[r2SCAN] corundum-type Mg4Nb2O9: density = 4.41 g/cm³, energy above competing phases = -15 meV/atom, cohesive energy = 6.01 eV/atom
[r2SCAN] kesterite Cu2ZnGeTe4: formation energy = -0.23 eV per atom